Simulation summary

wurtzite GaN [P63mc], Sb on N's site, charge +1, spin 1/2, about C1 symmetry, nucleus: Ga with 3 N at 1.91 to 1.94 Å and 1 Sb at 2.42 Å, 2.42 Å from the atom with the most spin
functional: PBEsol on HSE06 geometries
remark: the isotropic part lacks core polarization
isotropic hyperfine parameter a(⁶⁹Ga): -20.5 MHz
⁶⁹Ga anisotropic hyperfine parameter b (A∥ = a + 2b): 10.0 MHz